Calculated properties

tetragonal CuGeP₂ [I-42d, No. 122], +1% (001) biaxial strain by PET-OMat-S (machine-learned potential) -> strain-induced change in total energy 0.987 meV/atom, mean in-plane stress σ∥ (positive = tensile) 0.830 GPa
rhombohedral rubidium indium oxide RbInO₂ [R-3m, No. 166], +3% axial strain along [0001] at fixed cross-section by DFT-LDA -> strain-induced change in total energy 7.763 meV/atom, stress along the uniaxial loading direction (positive for tension) 5.415 GPa
monoclinic Ca₂Ti₂SnSiO₁₀ [C2, No. 5], +1.5% (010) biaxial strain by r2SCAN meta-GGA -> strain-induced change in total energy 3.360 meV/atom, mean in-plane stress σ∥ (positive = tensile) 2.832 GPa
GaAl2N3 [I-4m2], -1% biaxial strain in the (001) plane by DFT-LDA -> strain-induced change in total energy 1.905 meV/atom, mean in-plane stress σ∥ (positive = tensile) -2.946 GPa
LaNbO4 [I41/a], +1.6% biaxial strain in the (001) plane by GGA-PBEsol -> strain-induced change in total energy 5.329 meV/atom, mean in-plane stress σ∥ (positive = tensile) 3.756 GPa
zinc-blende beryllium sulphide [F-43m, No. 216], biaxially strained by +1.5% in the (110) plane, cell otherwise fixed by SevenNet-0+D3(BJ) (machine-learned potential) -> strain-induced change in total energy 4.861 meV/atom, mean in-plane stress σ∥ (positive = tensile) 3.601 GPa
rock-salt ZnO [Fm-3m], +5.4% shear strain between [110] and [001] by r2SCAN meta-GGA -> strain-induced change in total energy 8.209 meV/atom, shear component of the stress tensor 5.051 GPa
Sn4TiS4Se6 [P3m1], +1.5% biaxial strain in the (0001) plane by r2SCAN+D3(BJ) -> strain-induced change in total energy 4.833 meV/atom, mean in-plane stress σ∥ (positive = tensile) 2.077 GPa
monoclinic In₅P₂As₂Sb [Cm, No. 8], +0.8% [100] uniaxial strain by PET-OMAD-S (machine-learned potential) -> strain-induced change in total energy 0.500 meV/atom, stress along the uniaxial loading direction (positive for tension) 0.680 GPa
trigonal yttrium aluminum nitride YAlN₂ [P3m1, No. 156], -1.5% [1-100] uniaxial strain by r2SCAN meta-GGA -> strain-induced change in total energy 1.456 meV/atom, stress along the uniaxial loading direction (positive for tension) -2.074 GPa
rhombohedral lead magnesium tin telluride Pb₂MgSnTe₄ [R3m, No. 160], biaxially strained by +2% in the (11-20) plane, cell otherwise fixed by DFT-LDA -> strain-induced change in total energy 7.978 meV/atom, mean in-plane stress σ∥ (positive = tensile) 1.863 GPa
monoclinic CoPt₃ intermetallic [C2/m, No. 12], +3.6% (001) biaxial strain by PET-OMat-S (machine-learned potential) -> strain-induced change in total energy 32.07 meV/atom, mean in-plane stress σ∥ (positive = tensile) 9.159 GPa
orthorhombic gallium monochloride [Cmcm, No. 63], +0.8% [001] uniaxial strain by PET-OMat-S+D3(BJ) (machine-learned potential) (remark: doubtful: it relaxed to a cell whose proportions differ from the given one's by over 8%) -> strain-induced change in total energy 0.350 meV/atom, stress along the uniaxial loading direction (positive for tension) 0.529 GPa
monoclinic InSbF₆ [C2/m, No. 12], +0.75% shear, axes [100] and [010] by GGA-PBEsol -> strain-induced change in total energy 0.043 meV/atom, shear component of the stress tensor 0.100 GPa
In3AlP2As2 [Amm2], +1.5% uniaxial strain along [001] by r2SCAN meta-GGA -> strain-induced change in total energy 1.131 meV/atom, stress along the uniaxial loading direction (positive for tension) 0.959 GPa
alpha-titanium, +0.5% (10-10) biaxial strain by GFN1-xTB (tight binding) -> strain-induced change in total energy 1.242 meV/atom, mean in-plane stress σ∥ (positive = tensile) 1.173 GPa
orthorhombic TiGeSi₂O₈ [Immm, No. 71], -1.6% (001) biaxial strain by r2SCAN meta-GGA -> strain-induced change in total energy 12.05 meV/atom, mean in-plane stress σ∥ (positive = tensile) -14.16 GPa
ZrO2 [P42/nmc], -1% biaxial strain in the (100) plane by PET-MAD-S 1.6 (machine-learned potential) -> strain-induced change in total energy 2.124 meV/atom, mean in-plane stress σ∥ (positive = tensile) -3.078 GPa
PbSnSeS [Pmm2], +3% biaxial strain in the (100) plane by r2SCAN+rVV10+SOC -> strain-induced change in total energy 12.08 meV/atom, mean in-plane stress σ∥ (positive = tensile) 2.180 GPa
Bi2STeCl2 [P3m1], +2% uniaxial strain along [0001] by r2SCAN+D3(BJ)-ATM -> strain-induced change in total energy 0.636 meV/atom, stress along the uniaxial loading direction (positive for tension) 0.327 GPa
orthorhombic Ge₂Si [Imm2, No. 44], -1.5% [001] uniaxial strain by TM -> strain-induced change in total energy 1.926 meV/atom, stress along the uniaxial loading direction (positive for tension) -1.320 GPa
beta-PbO2 [P42/mnm], +2.4% biaxial strain in the (100) plane, other dimensions held by GGA-PBEsol -> strain-induced change in total energy 14.50 meV/atom, mean in-plane stress σ∥ (positive = tensile) 6.835 GPa
cubic vanadium iron antimonide VFeSb [F-43m, No. 216], +1.5% axial strain along [001] at fixed cross-section by WC -> strain-induced change in total energy 2.984 meV/atom, stress along the uniaxial loading direction (positive for tension) 4.332 GPa
hexagonal magnesium cyanamide [P6₃/mmc, No. 194], -2.4% [1-100] uniaxial strain by GGA-PBEsol -> strain-induced change in total energy 2.731 meV/atom, stress along the uniaxial loading direction (positive for tension) -3.201 GPa